Calculated properties

According to r²SCAN, TiP-type zirconium monoarsenide (remark: without LO-TO splitting) has a highest zone-center phonon frequency of 260 cm⁻¹.